Simulation summary

At the ωB97M-V/SMD//B3LYP-D4 level, aqueous-phase Si–O bond cleavage by H2O, aided by NH3, in the SiO_xN_y model cluster Si(NH2)3-OSiH3 (3 additional explicit H₂O, etchant at 1 mol L⁻¹, associative reaction path) (remark: this method missed its lab check; in ωB97M-V/SMD it lies below a neighboring minimum, so is no barrier from that side) shows a Gibbs energy of the second transition state relative to the separated reactants (H transfer, 25 °C) of 47.9 kJ/mol.
According to BEEF-vdW on rev-vdW-DF2 geometries, an ordered monolayer of the thiol C10H5F17S (R-SH → RS* + H*, R = 1H,1H,2H,2H-perfluorodecyl, H* on a surface anion) on uncoated rutile-phase TiO2(110) (remark: not checked against measurements; sensitive to the slab's thickness; a small difference, which magnifies errors; at one density or more, protons moved, so the layer isn't quite the equation's product) has a reaction energy per added molecule (on going from 2.61 to 3.49 per nm², negative if favourable) of -1.6 eV.
According to PBEsol ΔSCF on r2SCAN+rVV10 geometries, a Cl atom (in Cl3HW; bonded to W; Cl-W 2.32 Å; one of 2 alike) of the adsorbed product of the step O-WCl4* + AlHMe2 → O-WHCl3* + AlMe2Cl (earlier: WCl5 binds at O-H and loses Cl as HCl) on hydroxylated α-cristobalite SiO2(101) (single silanols, 4.9 OH/nm²) (θ = 0.61 nm⁻²) (remark: not checked against measurements; the product may have lower forms) has a core-level Cl 2p3/2 binding-energy shift (relative to Cl bonded to H in gaseous HCl) of -3.23 eV.
According to HSE06 + one-dimensional multiphonon theory, a tin–carbon defect pair (SnHf–CO) in monoclinic hafnium oxide (O site surrounded by 3 Hf atoms averaging 2.08 Å away, m_tot(q = +2) = 0 μB, m_tot(q = +1) = 1 μB, q = +2 not in its ground-state configuration) (remark: a lower electronic state was found; one charge is never the lowest (negative U); other routes probably dominate; such values missed their lab check badly, and real capture can be far faster) has a direct multiphonon capture cross-section at 300 K (electron capture at charge +2) of 8.1e-22 cm², a direct multiphonon capture cross-section at 150 K (electron capture at charge +2) of 4e-23 cm², a direct multiphonon capture cross-section at 450 K (electron capture at charge +2) of 1.6e-20 cm², a direct multiphonon capture coefficient at 300 K (electron capture at charge +2) of 7.6e-15 cm³/s and an activation energy of the capture cross-section near 300 K (electron capture at charge +2) of 0.17 eV.
According to r2SCAN on HSE06 geometries, cobalt at an interstitial site (Co_i) in sapphire (alumina) (charge +1, spin 1, about S6 symmetry, nucleus: Co with 6 O at 2.05 Å and 2 Al at 2.18 Å, part of the defect and with the most spin) (remark: transition-metal guests' couplings missed their lab check; the orbital term is left out, and may be large; in a test radical the isotropic part was over 25% off the all-electron value) has an isotropic ⁵⁹Co hyperfine coupling a of -168 MHz and an axial ⁵⁹Co hyperfine coupling b (A∥ = a + 2b) of -18.7 MHz.
At the r2SCAN + T-matrix and Boltzmann transport level, cobalt at an interstitial site (Co_i) in zinc-blende silicon carbide (net charge: +1, unpaired electrons: 2, free-carrier scattering omitted) (remark: this method missed its lab check on dopants that give free carriers; the defect's scattering is probably a little low; leaves out scattering by the defect's spin or reorientation; may not be converged in the phonon mesh) shows a lattice thermal conductivity at 300 K (1e17 defects/cm³) of 502 W/(m K), a lattice thermal conductivity at 300 K (1e18 defects/cm³) of 478 W/(m K), a lattice thermal conductivity at 300 K (1e19 defects/cm³) of 380 W/(m K) and a lattice thermal conductivity at 300 K (1e20 defects/cm³) of 206 W/(m K).
According to RPBE, an ordered alloy formed by replacing 1 out of every 16 Ru atoms with Sb in ruthenium (space group P6_3/mmc) (Ru15Sb (P-6m2), uncharged cell, stretched in the [0001] direction with all other strains free to relax) has a true tensile stress (at 1% tensile strain) of 4.22 GPa, a true tensile stress (at 2.5% tensile strain) of 10.1 GPa, a true tensile stress (at 5% tensile strain) of 18.6 GPa, a true tensile stress (at 7.5% tensile strain) of 25.1 GPa, a true tensile stress (at 8.8% tensile strain) of 27.4 GPa and a true tensile stress (at 10% tensile strain) of 29.2 GPa.
At the r2SCAN+rVV10 level, the band of the W-C stretch of CH bonded to two C and W (mixed with the skeletal bend at CH bonded to two C and two W; skeletal bend at CH bonded to two C and W; the lower in wavenumber of 2 such; one mode per cell) at the reacting site after the step aniline → NHPh* + H* (aniline dissociates at a bond to H) on clean W(110) (supercell cross-section 1.1 nm²) (remark: the product may have lower forms) shows a mean length of the stretching bonds of 2.222 Å, a Cartesian force constant between the bond's two atoms (along the bond) of 6.5 eV/Å² and a share of the named motion in the band of 26 %.
At the r2SCAN+rVV10 level, the reaction In(CH3)2* → InCH3* + CH3* (decomposition of an adsorbed fragment; the group's CH3 moves to a surface Ga atom that is three or more bonds from its site, and its In atom bonds to a surface As atom that is two bonds from its site) at two bonded surface atoms (Ga-CH3 and As-In(CH3)2) on otherwise adsorbate-free GaAs(110) surface (periodic surface cell, 1.35 nm²) (remark: the saddle covers only part of the step; the surface rearranged as it relaxed) shows a C-Ga distance at the transition state (a bond that the reaction forms) of 2.17 Å, a In-As distance at the transition state (a bond that the reaction forms) of 2.81 Å, a In-C distance at the transition state (a bond that the reaction breaks) of 2.38 Å and a lower bound on the transition state's imaginary frequency of 250 cm-1.
At the RPBE//rev-vdW-DF2 level, the reaction MoCp(CO)2(NO)* → Mo(CO)2(NO)* + (Cp)* on Mo(321) precovered with 10.8 H per nm² (1.67 nm² cell) (remark: the barrier may be far too high, as the path may not begin at the reactant's lowest pose; only an estimate, as no saddle converged) shows an energy of the transition state relative to the gas-phase reactant of 1.20 eV.
According to r2SCAN with HSE06 band edges, silicon at an interstitial site (Si_i) in boron nitride (space group F-43m) (at the chemical-potential limit giving the lowest formation energy, Δμ(Si) = 0 eV (elemental reference)) (remark: a lower state may be missing; an unsure finite-size correction; not checked against measurements) has a formation energy with Fermi level at valence band top (charge +3) of 6.44 eV.
At the HSE06 level, a substitutional platinum impurity at the molybdenum site (PtMo) in 2H-molybdenum ditelluride shows a distance from the Pt atom to its nearest neighbour, Te (charge -2) of 2.59 Å and a displacement of the Pt atom from the lattice site (charge -2) of 0.81 Å.
At the binary-encounter-Bethe (BEB) theory on G0W0 levels//ωB97X-D3(BJ) level, gaseous LaI2(OH) (name: hydroxodiiodolanthanum) (remark: not checked against measurements) shows a peak total electron-impact ionization cross section of 19.3 Å² and an electron energy at the peak of the ionization cross section of 57 eV.
At the r2SCAN+rVV10 level, ZrO2 in the polar orthorhombic Pca2_1 phase (film constrained in plane to the (101) net of the polar phase, biaxially strained by -2%, in its own energetically favored orientation) (remark: not checked against measurements) shows an energy relative to the polar Pca21 film of 0.0 meV per formula unit.
According to r2SCAN, an O atom (bonded to 2 In and 2 Zn; 3.48 Å from the defect) at interstitial H (charge -1; as a hydroxyl; nearest metals Zn at 2.0 Å, Zn at 2.3 Å, Zn at 2.5 Å, Zn at 2.5 Å and Zn at 2.8 Å) in amorphous In-Zn-O with In:Zn = 1:5 (remark: not checked against measurements; a learned potential made the glass; it may ionize in a larger cell; metals trap two of the electrons, and in HSE06 such forms are almost never as stable as charge +1; without the cell's charged background, about 0.2 eV higher per unit of positive charge; with the core hole its sign may differ) has an initial-state O 1s binding-energy shift (relative to its element's mean in the defect-free film) of 0.65 eV and an initial-state O 1s binding-energy shift (relative to the same atom without the defect) of 0.48 eV.
According to LC-ωPBE-D3(BJ)/SMD//B3LYP-D4, Si-N bond breaking by H2O (NH3-assisted, aqueous, Si3N4 cluster model Si(NHSiH3)(OH)2-NHSiH3) (3 additional explicit H₂O, etchant at 1 mol L⁻¹, associative reaction path) (remark: this method missed its lab check; the change with temperature is unreliable; ωB97M-V's Si-N barriers are far below those from measured etch rates) has a log10 of the Eyring rate per bond in s⁻¹ (80 °C, 1 mol/L of etchant) of 1.3.
At the rev-vdW-DF2 level, Ru(OH)* dissociation to Ru* + OH* over Al/Ru-terminated RuAl(110) shows a Ru-O distance in the transition state (breaking bond) of 2.58 Å, a magnitude of the transition state's imaginary frequency (rigid slab) of 154 cm-1, a net Bader charge on the adsorbate in the transition state of -1.31 e and a zero-point correction to the forward barrier of 0.01 eV.
According to HSE06, V_Si near the interface of SiO2 on strain-relaxed Si0.5Ge0.5(001) (distance into Si0.5Ge0.5 from interface 2: 4.9 Å, first coordination shell of 2 Ge and 2 Si) (remark: one site in one model) has a net spin moment (charge state 0) of 0.00 μB and a shortest distance across the vacancy, Si-Si (charge state 0) of 2.78 Å.
At the LAK on r2SCAN geometries level, an O atom (bonded to 1 In and 2 Ga; 3.34 Å from the defect) at an O vacancy (charge +2; the missing O was bonded to 1 In, 1 Ga and 1 Zn; nearest metals Zn at 2.5 Å, In at 2.8 Å, Ga at 2.9 Å, Ga at 3.2 Å and Zn at 3.3 Å) in amorphous In-Ga-Zn oxide (In:Ga:Zn = 1:2:1) (remark: such values missed their lab check; a learned potential made the glass) shows a quadrupole coupling C_Q of ¹⁷O of 4.86 MHz.
At the r2SCAN+rVV10 level, the band of the N-H stretch of weakly hydrogen-bonded NH bonded to two Si (2 modes per cell) at the reacting site before the step N-H* + SiCl4 → N-SiCl3* + HCl on (0001)-oriented β-Si3N4 with 6.0 NH2 and 6.0 NH surface species per nm² (supercell cross-section 1.5 nm²) (remark: not checked against measurements) shows an infrared intensity (per cell, field normal to the surface) of 22 km/mol.
According to r2SCAN, a Ga atom (bonded to 5 O; to 6 O without the defect; 2.16 Å from the defect) at an O vacancy holding two H (charge 0; as two H on metals; the missing O was bonded to 3 In and 1 Ga; nearest metals In at 2.1 Å, Ga at 2.2 Å, In at 2.3 Å, In at 2.4 Å and In at 3.3 Å) in amorphous In-Ga-O with In:Ga = 3:1 (remark: not checked against measurements; a learned potential made the glass; with the core hole its sign may differ) has an initial-state Ga 1s binding-energy shift (relative to its element's mean in the defect-free film) of -0.09 eV and an initial-state Ga 1s binding-energy shift (relative to the same atom without the defect) of 0.43 eV.
At the ωB97M-V//ωB97X-D3(BJ) level, gaseous NbF4(OtBu) (name: (tert-butoxo)tetrafluoroniobium) (remark: not checked against measurements) shows a vertical ionization energy of 11.66 eV, an adiabatic ionization energy (the cation is in loosely held pieces) of 9.56 eV, a vertical electron affinity of 0.54 eV, an adiabatic electron affinity of 1.51 eV and an anion vertical detachment energy of 2.25 eV.
According to r2SCAN+rVV10, the reaction GaCl(g) + H* → GaHCl* (insertion in a surface bond) at a surface N atom on GaN(000-1):H (75% H coverage of the top-layer atoms, lateral cell area 1.05 nm²) (remark: not checked against measurements) has an activation barrier (from the adsorbed state) of 1.77 eV, a transition-state energy (relative to the separated reactants) of 0.21 eV and a reverse barrier of 1.25 eV.
According to LAK on r2SCAN geometries, a Ga atom (bonded to 5 O; 3.03 Å from the defect) at interstitial H (charge -1; as H on metal; nearest metals Ga at 1.5 Å, Zn at 2.0 Å, Ga at 3.0 Å, Ga at 3.3 Å and Ga at 3.3 Å) in amorphous Ga-Zn-O with Ga:Zn = 5:1 (remark: such values missed their lab check; a learned potential made the glass; usually not the lowest form at this charge; includes a lasting rearrangement of the glass) has a quadrupole coupling C_Q of ⁷¹Ga of 7.4 MHz.
At the harmonic transition-state theory on RPBE//rev-vdW-DF2 level, Al(CH3)2Cl* → Al(CH3)Cl* + CH3* over NiAl(110) terminated by Al and Ni, CH2CHCH2 precoverage 3.2 nm⁻² (cell cross-section 0.94 nm^2) (remark: the barrier may be too high, as the path starts above the reactants' lowest state; the saddle has no imaginary mode on a rigid slab; may be too fast, as any rise to the separated fragments isn't counted; the reactant is unbound in this method, so this means little) shows a log10 of the forward rate constant in s⁻¹ (200 °C) of 4.8, a log10 of the forward rate constant in s⁻¹ (300 °C) of 6.1 and a log10 of the forward rate constant in s⁻¹ (400 °C) of 7.0.
According to HSE06, P on Si's site next to a vacancy of Si in zinc-blende SiGe (space group F-43m) (an ordered alloy, net spin 2 μB at charge -1 and 1 μB at charge -2) (remark: the same atoms are lower as another defect; the spin is unsure; from an extrapolated curve; such barriers missed their lab check, and real ones can be far lower) has a classical capture barrier from the configuration-coordinate curves (electron capture at charge -1) of 0.03 eV and a classical capture barrier from the configuration-coordinate curves (hole capture at charge -2) of 0.80 eV.
According to PBEsol, Be+Hf co-substituted AlN in the zinc blende structure (cation site fractions: Be 25%, Hf 25%) (zero stress, one Al24Be12Hf12N48 special quasirandom structure (SQS)) (remark: the same calculation in HSE06 missed its lab check) has a theoretical band gap (counting any defect levels) of 1.88 eV.
At the PBEsol on HSE06 geometries level, a substitutional zinc impurity at the lanthanum site (ZnLa) in A-lanthanum oxide (charge +1, spin 1, about Cs symmetry, nucleus: La with 7 O at 2.30 to 2.70 Å, 2.7 Å from the atom with the most spin, mean of 2 alike) (remark: a lower, rearranged state exists; the isotropic part lacks core polarization) shows an isotropic ¹³⁹La hyperfine coupling a of -12.3 MHz and an axial ¹³⁹La hyperfine coupling b (A∥ = a + 2b) of 10.8 MHz.
According to dielectric-dependent r2SCAN hybrid on r2SCAN geometries, interstitial H atom at an edge-type threading dislocation (a-type) in aluminum nitride (space group P6_3mc) (Burgers vector 1/3⟨11-20⟩, line along [0001], glide plane (1-100), core structure: 4 ring, one defect per 10.0 Å of line) (remark: the same calculation in r2SCAN missed its lab check in Si; the clean core has a lower form, which was corrected for; the core shifts or is rebuilt, so it depends on the defects' spacing) has a binding energy to the dislocation (positive if they attract, charge +1) of 2.24 eV.
According to r2SCAN+rVV10, a surface Ir atom (bonded to 9 Ir, and to Al of the adsorbate; level with the adsorbate-free surface's top heavy atom) beside the adsorbed product of the step AlHMe2 → AlMe2* + H* on clean Ir(111) (θ = 0.98 nm⁻²) (remark: the product may have lower forms) has a shortest bond length Ir-Ir of 2.66 Å, a longest bond length Ir-Ir of 2.80 Å and a bond length Ir-Al (to the adsorbate) of 2.46 Å.
At the HSE06 on r2SCAN geometries level, an O atom (bonded to 3 In and 1 Ga; 2.55 Å from the defect) at an O vacancy holding one H (charge -1; as H on metal; the missing O was bonded to 2 In and 1 Ga; nearest metals Ga at 1.9 Å, In at 2.2 Å, In at 2.3 Å, In at 3.0 Å and In at 3.6 Å) in amorphous In-Ga oxide (In:Ga = 2:1) (remark: such values missed their lab check; a learned potential made the glass; it may ionize in a larger cell; metals trap two of the electrons, and in HSE06 such forms are almost never as stable as charge +1; includes a lasting rearrangement of the glass) shows a quadrupole coupling C_Q of ¹⁷O of 1.83 MHz.
At the r2SCAN on r2SCAN+rVV10 geometries level, a freestanding (001)-oriented antipolar Pbca Hf0.5Zr0.5O2 thin film with a thickness of 6 cation layers ((hkl) relative to a 10.0 Å × 5.2 Å × 5.1 Å cell, planes alternately Hf and Zr, adsorbate-free, 1 Sr on Hf sites with 1 V_O per 53 Å² cell, dopants one cation layer below the surface) (remark: not checked against measurements; includes a lasting rearrangement of the host) shows a solution energy (taking up rock-salt SrO and giving off monoclinic HfO2) of -0.350 eV per Sr and a change on doping in the vacuum-level step (face near the dopants minus far face) of 2.05 eV.